DFT results

With TASK, we obtain for GaAl3AsSb3 in R3m a hole effective mass (harmonic mean over directions) of 0.198 m_0.